First-principles data

compound; symmetry; theory; incompressibility [GPa]
LaSb₃Te₆; P2₁/m; r2SCAN+rVV10; 29